DFT results

PBEsol on HSE06 geometries predicts that Hf on Al's site next to Hf on Al's site in α-Al2O3 (R-3c) (charge 0, spin 1, about Ci symmetry, nucleus: Al with 6 O at 1.84 to 1.99 Å, 3.27 Å from the atom with the most spin, mean of 2 alike) (remark: the ground state is unsure) has a ²⁷Al quadrupolar coupling constant of -2.85 MHz and a net unpaired spin inside the atomic Voronoi polyhedron of 0.006 electrons.